We ran PBE0 on NaBiZrTiO6 in No. 8 (remark: doubtful: it includes the strain energy of another functional's geometry) and found that its energy relative to the composition-weighted average of NaBiTi2O6 and NaBiZr2O6 in their C2/m forms is 2.131 meV per atom.